monoclinic RbAg3Se2 (space group C2/m) by r2SCAN -> m*_DOS (electrons) 0.17 m_0, effective density of states in the conduction band at 300 K 1.7e+18 per cm³, energy separation to the next conduction band 1.27 eV, effective mass (holes) 0.73 m_0, valence-band density-of-states effective mass 2.3 m_0, hole effective density of states (Nv) at 300 K 9e+19 per cm³
tetragonal C28H16N10NiS4 (space group I-4) by r2SCAN+rVV10 -> m*_DOS (electrons) 2.9 m_0, effective density of states in the conduction band at 300 K 1.3e+20 per cm³, energy separation to the next conduction band of the same spin 0.05 eV, spin splitting between the conduction band edges 0.09 eV, valence-band density-of-states effective mass 11 m_0, hole effective density of states (Nv) at 300 K 8.7e+20 per cm³
hexagonal Ba4OI6 (space group P63mc) by r2SCAN+rVV10 -> m*_DOS (electrons) 4.5 m_0, effective density of states in the conduction band at 300 K 2.4e+20 per cm³, energy separation to the next conduction band 0.00 eV, effective mass (holes) 8.1 m_0, valence-band density-of-states effective mass 11 m_0, hole effective density of states (Nv) at 300 K 8.7e+20 per cm³
orthorhombic Ba2CeGaS5 (space group Cmc21) by r2SCAN+rVV10 -> m*_DOS (electrons) 0.82 m_0, effective density of states in the conduction band at 300 K 1.9e+19 per cm³, energy separation to the next conduction band of the same spin 0.24 eV, valence-band density-of-states effective mass 22 m_0, hole effective density of states (Nv) at 300 K 2.5e+21 per cm³, energy offset ΔE to the next same-spin valence band 0.00 eV
monoclinic Cs3TcN3 (space group C2/m) by r2SCAN+rVV10 -> m*_DOS (electrons) 0.83 m_0, effective density of states in the conduction band at 300 K 1.9e+19 per cm³, energy separation to the next conduction band 0.04 eV, effective mass (holes) 1.7 m_0, valence-band density-of-states effective mass 2.1 m_0, hole effective density of states (Nv) at 300 K 7.5e+19 per cm³
orthorhombic SrLa4Al4TiO15 (space group Cmmm) by r2SCAN -> m*_DOS (electrons) 5.3 m_0, effective density of states in the conduction band at 300 K 3.1e+20 per cm³, energy separation to the next conduction band 0.07 eV, effective mass (holes) 1.8 m_0, valence-band density-of-states effective mass 4.7 m_0, hole effective density of states (Nv) at 300 K 2.5e+20 per cm³
rhombohedral Ac2ZrP2N6 (space group R-3m) by r2SCAN -> m*_DOS (electrons) 1.3 m_0, effective density of states in the conduction band at 300 K 3.5e+19 per cm³, energy separation to the next conduction band 0.00 eV, effective mass (holes) 0.77 m_0, valence-band density-of-states effective mass 0.86 m_0, hole effective density of states (Nv) at 300 K 2e+19 per cm³
CsBaMoF6 (space group Imma) by r2SCAN+U -> m*_DOS (electrons) 1.0 m_0, effective density of states in the conduction band at 300 K 2.6e+19 per cm³, energy separation to the next conduction band of the same spin 0.89 eV, spin splitting between the conduction band edges 0.65 eV, valence-band density-of-states effective mass 21 m_0, hole effective density of states (Nv) at 300 K 2.5e+21 per cm³
rhombohedral La2Th5O13 (space group R3m) by r2SCAN -> m*_DOS (electrons) 1.1 m_0, effective density of states in the conduction band at 300 K 2.8e+19 per cm³, energy separation to the next conduction band 1.92 eV, effective mass (holes) 4.0 m_0, valence-band density-of-states effective mass 8.1 m_0, hole effective density of states (Nv) at 300 K 5.7e+20 per cm³
orthorhombic Y3AsO6 (space group Cmc21) by r2SCAN -> m*_DOS (electrons) 2.7 m_0, effective density of states in the conduction band at 300 K 1.1e+20 per cm³, energy separation to the next conduction band 0.59 eV, effective mass (holes) 3.0 m_0, valence-band density-of-states effective mass 7.2 m_0, hole effective density of states (Nv) at 300 K 4.9e+20 per cm³
cubic double perovskite Ba2ZnReO6 by r2SCAN -> m*_DOS (electrons) 6.3 m_0, effective density of states in the conduction band at 300 K 4e+20 per cm³, energy separation to the next conduction band of the same spin 0.00 eV, spin splitting between the conduction band edges 0.21 eV, effective mass (holes) 3.0 m_0, valence-band density-of-states effective mass 9.3 m_0
monoclinic Na3PbF7 (space group Cm) by r2SCAN -> m*_DOS (electrons) 0.89 m_0, effective density of states in the conduction band at 300 K 2.1e+19 per cm³, energy separation to the next conduction band 4.89 eV, effective mass (holes) 4.6 m_0, valence-band density-of-states effective mass 6.0 m_0, hole effective density of states (Nv) at 300 K 3.7e+20 per cm³
tetragonal Ba3Zr2Se7 (space group I4/mmm) by r2SCAN+rVV10 -> m*_DOS (electrons) 0.67 m_0, effective density of states in the conduction band at 300 K 1.4e+19 per cm³, energy separation to the next conduction band 0.05 eV, effective mass (holes) 0.87 m_0, valence-band density-of-states effective mass 1.5 m_0, hole effective density of states (Nv) at 300 K 4.7e+19 per cm³
rhombohedral Ra4Mn3AmO12 (space group R-3m) by r2SCAN+U -> m*_DOS (electrons) 20 m_0, effective density of states in the conduction band at 300 K 2.2e+21 per cm³, energy separation to the next conduction band of the same spin 0.00 eV, effective mass (holes) 23 m_0, valence-band density-of-states effective mass 12 m_0, hole effective density of states (Nv) at 300 K 1e+21 per cm³
tetragonal MgGaTiO4 (space group P4122) by r2SCAN+U -> m*_DOS (electrons) 5.2 m_0, effective density of states in the conduction band at 300 K 3e+20 per cm³, energy separation to the next conduction band of the same spin 0.01 eV, effective mass (holes) 5.2 m_0, valence-band density-of-states effective mass 9.6 m_0, hole effective density of states (Nv) at 300 K 7.4e+20 per cm³
Ba2PbThO6 (space group P21/c) by r2SCAN -> m*_DOS (electrons) 0.57 m_0, effective density of states in the conduction band at 300 K 1.1e+19 per cm³, energy separation to the next conduction band 0.00 eV, effective mass (holes) 1.1 m_0, valence-band density-of-states effective mass 4.2 m_0, hole effective density of states (Nv) at 300 K 2.1e+20 per cm³
CsCuHfS3 (space group Cmcm) by r2SCAN -> m*_DOS (electrons) 2.4 m_0, effective density of states in the conduction band at 300 K 9.5e+19 per cm³, energy separation to the next conduction band 0.00 eV, effective mass (holes) 0.72 m_0, valence-band density-of-states effective mass 1.5 m_0, hole effective density of states (Nv) at 300 K 4.4e+19 per cm³
triclinic PtSe2Br6 (space group P-1) by r2SCAN+rVV10 -> m*_DOS (electrons) 1.4 m_0, effective density of states in the conduction band at 300 K 4.3e+19 per cm³, energy separation to the next conduction band 0.17 eV, effective mass (holes) 1.6 m_0, valence-band density-of-states effective mass 5.2 m_0, hole effective density of states (Nv) at 300 K 3e+20 per cm³
monoclinic NaCuSnS3 (space group P21/m) by r2SCAN -> m*_DOS (electrons) 1.1 m_0, effective density of states in the conduction band at 300 K 3e+19 per cm³, energy separation to the next conduction band 0.13 eV, effective mass (holes) 1.2 m_0, valence-band density-of-states effective mass 5.6 m_0, hole effective density of states (Nv) at 300 K 3.3e+20 per cm³
tetragonal K3InBr4 (space group I4/mmm) by r2SCAN+rVV10 -> m*_DOS (electrons) 0.93 m_0, effective density of states in the conduction band at 300 K 2.2e+19 per cm³, energy separation to the next conduction band 0.02 eV, effective mass (holes) 0.43 m_0, valence-band density-of-states effective mass 1.2 m_0, hole effective density of states (Nv) at 300 K 3.4e+19 per cm³
rhombohedral CsKPtH2 (space group R3m) by r2SCAN+rVV10 -> m*_DOS (electrons) 2.5 m_0, effective density of states in the conduction band at 300 K 9.7e+19 per cm³, energy separation to the next conduction band 1.72 eV, effective mass (holes) 48 m_0, energy offset between the first and second valence bands 0.00 eV
NH4FeMo2O8 (space group Pnma) by r2SCAN+U -> m*_DOS (electrons) 17 m_0, effective density of states in the conduction band at 300 K 1.8e+21 per cm³, energy separation to the next conduction band of the same spin 0.00 eV, effective mass (holes) 3.8 m_0, valence-band density-of-states effective mass 7.1 m_0, hole effective density of states (Nv) at 300 K 4.7e+20 per cm³
tetragonal CsMnF4 (space group P4/n) by r2SCAN+U -> m*_DOS (electrons) 6.5 m_0, effective density of states in the conduction band at 300 K 4.1e+20 per cm³, energy separation to the next conduction band of the same spin 0.00 eV, spin splitting between the conduction band edges 1.78 eV, effective mass (holes) 4.1 m_0, valence-band density-of-states effective mass 4.2 m_0
monoclinic Sr6As3N (space group P21/c) by r2SCAN+rVV10 -> m*_DOS (electrons) 0.20 m_0, effective density of states in the conduction band at 300 K 2.2e+18 per cm³, energy separation to the next conduction band 0.61 eV, effective mass (holes) 2.3 m_0, valence-band density-of-states effective mass 4.5 m_0, hole effective density of states (Nv) at 300 K 2.4e+20 per cm³
cubic LaCu4In (space group F-43m) by r2SCAN -> m*_DOS (electrons) 1.3 m_0, effective density of states in the conduction band at 300 K 3.9e+19 per cm³, energy separation to the next conduction band 0.00 eV, effective mass (holes) 0.48 m_0, valence-band density-of-states effective mass 1.7 m_0, hole effective density of states (Nv) at 300 K 5.5e+19 per cm³
tetragonal CsKHgO2 (space group I4mm) by r2SCAN -> m*_DOS (electrons) 3.2 m_0, effective density of states in the conduction band at 300 K 1.5e+20 per cm³, energy separation to the next conduction band 1.57 eV, effective mass (holes) 1.9 m_0, valence-band density-of-states effective mass 4.8 m_0, hole effective density of states (Nv) at 300 K 2.6e+20 per cm³
tetragonal Li3CuAt4 (space group I-42m) by r2SCAN+rVV10 -> m*_DOS (electrons) 0.22 m_0, effective density of states in the conduction band at 300 K 2.7e+18 per cm³, energy separation to the next conduction band 0.95 eV, effective mass (holes) 2.3 m_0, valence-band density-of-states effective mass 5.9 m_0, hole effective density of states (Nv) at 300 K 3.6e+20 per cm³
orthorhombic Sr2PdF6 (space group Cmce) by r2SCAN -> m*_DOS (electrons) 32 m_0, effective density of states in the conduction band at 300 K 4.6e+21 per cm³, energy separation to the next conduction band 0.00 eV, effective mass (holes) 42 m_0, valence-band density-of-states effective mass 29 m_0, hole effective density of states (Nv) at 300 K 4e+21 per cm³
orthorhombic Rb5(HF2)F4·2H2O (space group Pccn) by r2SCAN -> m*_DOS (electrons) 0.52 m_0, effective density of states in the conduction band at 300 K 9.3e+18 per cm³, energy separation to the next conduction band 0.70 eV, effective mass (holes) 44 m_0, valence-band density-of-states effective mass 17 m_0, hole effective density of states (Nv) at 300 K 1.7e+21 per cm³
tetragonal CsRb2TeF (space group P4/mmm) by r2SCAN+rVV10 -> m*_DOS (electrons) 0.30 m_0, effective density of states in the conduction band at 300 K 4.2e+18 per cm³, energy separation to the next conduction band 0.19 eV, effective mass (holes) 1.1 m_0, valence-band density-of-states effective mass 1.9 m_0, hole effective density of states (Nv) at 300 K 6.5e+19 per cm³
wurtzite MgTe by r2SCAN+rVV10 -> m*_DOS (electrons) 0.19 m_0, effective density of states in the conduction band at 300 K 2.2e+18 per cm³, energy separation to the next conduction band 0.35 eV, effective mass (holes) 1.5 m_0, valence-band density-of-states effective mass 2.9 m_0, hole effective density of states (Nv) at 300 K 1.2e+20 per cm³
Rb3Na2PuF9 (space group P-3m1) by r2SCAN -> m*_DOS (electrons) 20 m_0, effective density of states in the conduction band at 300 K 2.2e+21 per cm³, energy separation to the next conduction band of the same spin 0.59 eV, spin splitting between the conduction band edges 0.96 eV, valence-band density-of-states effective mass 24 m_0, hole effective density of states (Nv) at 300 K 3e+21 per cm³